Task: estimate the SevenNet-l3i5 (machine-learned potential) result for LiSr₂RuO₆ [I4/m, #87].
Answer: G_VRH 21.60 GPa, E_VRH 60.41 GPa, C11 150.7 GPa, C12 56.63 GPa, C13 90.27 GPa and C33 115.4 GPa

Task: estimate the PET-MAD-S 1.6 (machine-learned potential) result for BeZn₃Te₃S [R3m, #160].
Answer: G_VRH 30.50 GPa, E_VRH 77.30 GPa, highest Γ-point phonon frequency of the simulation cell 432.0 cm-1, BeZn₃Te₄–BeZn₃S₄ mixing energy (P4̄3m endmembers as reference) 49.28 meV per atom, Poisson's ratio from the Hill-averaged bulk and shear moduli 0.267 and longitudinal sound speed in the polycrystalline material 4.285 km/s

Task: estimate the PET-MAD-S 1.6+D3(BJ) (machine-learned potential) result for LaCuSTe [P21/c].
Answer: G_VRH 32.71 GPa, E_VRH 84.46 GPa, Poisson's ratio from the Hill-averaged bulk and shear moduli 0.291, longitudinal sound speed in the polycrystalline material 4.143 km/s, vt (polycrystal) 2.249 km/s and Debye temperature from elastic wave velocities 261.8 K

Task: estimate the DFT-PBEsol result for YSc₂N₃ [P2₁/m, #11].
Answer: G_VRH 145.0 GPa, E_VRH 347.7 GPa, Poisson's ratio from the Hill-averaged bulk and shear moduli 0.199, longitudinal sound speed in the polycrystalline material 8.781 km/s, vt (polycrystal) 5.381 km/s and Debye temperature from elastic wave velocities 768.0 K

Task: estimate the PET-OMat-S (machine-learned potential) result for InGa3As2Sb2 [Cm].
Answer: G_VRH 27.66 GPa, E_VRH 69.28 GPa, highest Γ-point phonon frequency of the simulation cell 221.2 cm-1, Poisson's ratio from the Hill-averaged bulk and shear moduli 0.252, Vickers hardness (empirical model) 4.177 GPa and longitudinal sound speed in the polycrystalline material 3.992 km/s

Task: estimate the DFT-PBEsol result for RbGaBiH [P3m1, #156].
Answer: G_VRH 13.59 GPa, E_VRH 34.07 GPa, C11 59.76 GPa, C12 20.64 GPa and C13 11.12 GPa

Q: What does MACE-MPA-0 (machine-learned potential) give for Nb₆TaMo₄Ti [Immm, #71]?
A: The G_VRH is 41.25 GPa, the E_VRH is 116.2 GPa, the highest Γ-point phonon frequency of the simulation cell is 227.9 cm-1, the Nb₆Mo₅Ti–Nb₆Ta₅Ti mixing energy (Immm endmembers as reference) is 4.426 meV per atom, the Poisson's ratio from the Hill-averaged bulk and shear moduli is 0.409 and the longitudinal sound speed in the polycrystalline material is 5.316 km/s.

Task: estimate the PET-MAD-S 1.6 (machine-learned potential) result for PdTl₂Br₆ [Fm3̄m, #225].
Answer: G_VRH 8.72 GPa, E_VRH 22.54 GPa, C11 27.23 GPa, C12 13.49 GPa, C44 10.23 GPa and highest Γ-point phonon frequency of the simulation cell 257.6 cm-1

Q: What does PET-OMat-S (machine-learned potential) give for Cs2TeCl4Br2 [I4/mmm]?
A: The G_VRH is 4.82 GPa, the E_VRH is 12.03 GPa, the C11 is 14.00 GPa, the C12 is 4.50 GPa, the C13 is 5.34 GPa and the C33 is 12.78 GPa.

Task: estimate the PET-OMat-S+D3(BJ) (machine-learned potential) result for Ge₆As₄SbP [Cm, #8].
Answer: G_VRH 26.92 GPa, E_VRH 64.89 GPa, highest Γ-point phonon frequency of the simulation cell 345.8 cm-1, Ge₃As₂P–Ge₃As₂Sb mixing energy (C2/m endmembers as reference) 5.862 meV per atom and Poisson's ratio from the Hill-averaged bulk and shear moduli 0.205

Task: estimate the SevenNet-l3i5+D3(BJ) (machine-learned potential) result for Sr₃Sn₂GeF₁₈ [R32, #155].
Answer: G_VRH 11.29 GPa, E_VRH 29.92 GPa, highest Γ-point phonon frequency of the simulation cell 586.6 cm-1, SrSnF₆–SrGeF₆ mixing energy (P312 endmembers as reference) 1.399 meV per atom, Poisson's ratio from the Hill-averaged bulk and shear moduli 0.326 and longitudinal sound speed in the polycrystalline material 3.385 km/s

Q: What does PET-MAD-S 1.6+D3(BJ) (machine-learned potential) give for Ca4Cu3AgTe4F4 [I-42m]?
A: The G_VRH is 17.19 GPa, the E_VRH is 47.21 GPa, the highest Γ-point phonon frequency of the simulation cell is 310.2 cm-1, the CaCuTeF–CaAgTeF mixing energy (P4/nmm endmembers as reference) is 14.83 meV per atom, the Poisson's ratio from the Hill-averaged bulk and shear moduli is 0.373 and the longitudinal sound speed in the polycrystalline material is 3.864 km/s.

Q: What does PET-OMat-S (machine-learned potential) give for BaCaBi [P4/nmm, #129]?
A: The G_VRH is 12.73 GPa, the E_VRH is 32.12 GPa, the C11 is 38.19 GPa, the C12 is 13.79 GPa, the C13 is 14.40 GPa and the C33 is 40.39 GPa.

Task: estimate the PET-OMat-S (machine-learned potential) result for U₂Ir₂Tl [P4/mbm, #127].
Answer: G_VRH 40.81 GPa, E_VRH 111.4 GPa, C11 197.6 GPa, C12 113.4 GPa, C13 115.6 GPa and C33 157.2 GPa

Task: estimate the MACE-MPA-0 (machine-learned potential) result for Ta₃W₂Mo [P2/m, #10].
Answer: G_VRH 92.82 GPa, E_VRH 251.2 GPa, Poisson's ratio from the Hill-averaged bulk and shear moduli 0.353, longitudinal sound speed in the polycrystalline material 5.007 km/s, vt (polycrystal) 2.385 km/s and Debye temperature from elastic wave velocities 310.2 K

Task: estimate the PET-OMat-S (machine-learned potential) result for CoGa₂Al₆ [P6̄2m, #189].
Answer: G_VRH 33.65 GPa, E_VRH 88.83 GPa, C11 145.3 GPa, C12 49.20 GPa, C13 65.35 GPa and C33 97.70 GPa

Task: estimate the DFT-PBEsol result for half-Heusler NaCdAs.
Answer: G_VRH 25.57 GPa, E_VRH 64.34 GPa, C11 80.70 GPa, C12 26.13 GPa, C44 24.49 GPa and Poisson's ratio from the Hill-averaged bulk and shear moduli 0.258

Q: What does DFT-PBEsol give for SnSO [Imma, #74]?
A: The G_VRH is 37.63 GPa, the E_VRH is 94.09 GPa, the Poisson's ratio from the Hill-averaged bulk and shear moduli is 0.250, the longitudinal sound speed in the polycrystalline material is 4.753 km/s, the vt (polycrystal) is 2.743 km/s and the Debye temperature from elastic wave velocities is 343.1 K.

Q: What does DFT-r2SCAN give for PtAu [P4/mmm, #123] (remark: doubtful)?
A: The G_VRH is 34.73 GPa, the E_VRH is 98.68 GPa, the Poisson's ratio from the Hill-averaged bulk and shear moduli is 0.420, the longitudinal sound speed in the polycrystalline material is 3.570 km/s, the vt (polycrystal) is 1.322 km/s and the Debye temperature from elastic wave velocities is 175.9 K.

Task: estimate the PET-OMat-S (machine-learned potential) result for LaRhGa₄SiGe [P4mm, #99].
Answer: G_VRH 34.75 GPa, E_VRH 91.26 GPa, highest Γ-point phonon frequency of the simulation cell 356.1 cm-1, LaRhGa₄Si₂–LaRhGa₄Ge₂ mixing energy (P4/mmm endmembers as reference) 0.649 meV per atom, Poisson's ratio from the Hill-averaged bulk and shear moduli 0.313 and longitudinal sound speed in the polycrystalline material 4.358 km/s

Task: estimate the MACE-MPA-0 (machine-learned potential) result for CsKLi₂TiSe₄ [P2, #3].
Answer: G_VRH 7.85 GPa, E_VRH 20.18 GPa, highest Γ-point phonon frequency of the simulation cell 364.7 cm-1, K₂Li₂TiSe₄–Cs₂Li₂TiSe₄ mixing energy (C222 endmembers as reference) 4.119 meV per atom, Poisson's ratio from the Hill-averaged bulk and shear moduli 0.285 and longitudinal sound speed in the polycrystalline material 2.820 km/s

Q: What does SevenNet-l3i5 (machine-learned potential) give for Ti₅Mn₄Co [P4/mmm, #123]?
A: The G_VRH is 56.98 GPa, the E_VRH is 157.6 GPa, the C11 is 320.3 GPa, the C12 is 175.1 GPa, the C13 is 174.2 GPa and the C33 is 325.7 GPa.

Task: estimate the PET-MAD-S 1.6 (machine-learned potential) result for Hf₆TiN₇ [R3̄m, #166].
Answer: G_VRH 133.8 GPa, E_VRH 336.2 GPa, C11 396.5 GPa, C12 122.2 GPa, C13 169.6 GPa and C33 359.4 GPa

Task: estimate the MACE-MPA-0 (machine-learned potential) result for Mn₂Fe₂Co [R3̄m, #166].
Answer: G_VRH 59.48 GPa, E_VRH 158.7 GPa, C11 275.6 GPa, C12 111.3 GPa, C13 72.34 GPa and C33 372.6 GPa